First-principles data

Calculations on Cu2AlSe2 in #139 with DFT (PBEsol) yield a lowest zone-center optical phonon frequency (negative if imaginary) of -75.18 cm⁻¹.
Calculations on WC-type NbN in P-6m2 with DFT (PBE) yield a lowest zone-center optical phonon frequency (negative if imaginary) of 505.4 cm⁻¹.
Calculations on TiSe2O6 in #14 with DFT (PBE) yield a lowest zone-center optical phonon frequency (negative if imaginary) of 26.41 cm⁻¹.
Calculations on GaAlAsSb in #160 (under biaxial strain of -0.8% in the (0001) plane) with MACE-MPA-0 (machine-learned potential) yield a lowest zone-center optical phonon frequency (negative if imaginary) of 55.73 cm⁻¹.
With PET-OMAD-S (machine-learned potential), we obtain for gamma-CuBr (under biaxial strain of +1% in the (001) plane) a lowest zone-center optical phonon frequency (negative if imaginary) of 137.8 cm⁻¹.
With PET-OMat-S (machine-learned potential), we obtain for ilmenite-type LiNbO3 (under biaxial strain of +2.4% in the (0001) plane) a lowest zone-center optical phonon frequency (negative if imaginary) of 112.3 cm⁻¹.
With DFT (PBEsol), we obtain for ordered Ga0.125Al0.875As in #115 (+3% (001) biaxial strain, out-of-plane dimension fixed) a lowest zone-center optical phonon frequency (negative if imaginary) of 81.48 cm⁻¹.
With DFT (PBEsol), we obtain for a 2D sheet of Pd5AlI2 (uniaxially strained in-plane by +1.5%, normal to a shortest lattice vector) a lowest zone-center optical phonon frequency (negative if imaginary) of 58.96 cm⁻¹.
With DFT (PBE), we obtain for Al3GaN4 in Pm a lowest zone-center optical phonon frequency (negative if imaginary) of 172.3 cm⁻¹.
Calculations on ordered Sc0.75Al0.25N in #47 (+1.5% (100) biaxial strain, out-of-plane dimension fixed) with MACE-MPA-0 (machine-learned potential) yield a lowest zone-center optical phonon frequency (negative if imaginary) of -169.0 cm⁻¹.
With DFT (PBEsol), we obtain for KCuH3 in #140 (uniaxial strain ε = -1.2% along [110]) (remark: doubtful: the cells may differ in a second way, such as a distortion that only some of them made, so their differences needn't come from the stated change) a lowest zone-center optical phonon frequency (negative if imaginary) of 80.16 cm⁻¹.
With DFT (PBE), we obtain for ordered Sn0.5Si0.5O2 in #20 (uniaxial strain ε = +1.6% along [100]) a lowest zone-center optical phonon frequency (negative if imaginary) of 46.80 cm⁻¹, a relative permittivity εr (electronic contribution, averaged over directions) of 2.701 and a directionally averaged long-wavelength refractive index of 1.643.
With r2SCAN meta-GGA, we obtain for B2 NiMn in Pm-3m (+2% biaxial strain in the (001) plane) a lowest zone-center optical phonon frequency (negative if imaginary) of 250.1 cm⁻¹.
With PET-MAD-S 1.6 (machine-learned potential), we obtain for LaNbO4 in I41/a (at 9 GPa) a lowest zone-center optical phonon frequency (negative if imaginary) of 67.68 cm⁻¹.
With DFT (PBEsol), we obtain for PbCaHfZrO6 in F-43m a lowest zone-center optical phonon frequency (negative if imaginary) of -213.1 cm⁻¹.
Calculations on ZrMoCN in #156 with DFT (PBEsol) yield a lowest zone-center optical phonon frequency (negative if imaginary) of 143.3 cm⁻¹.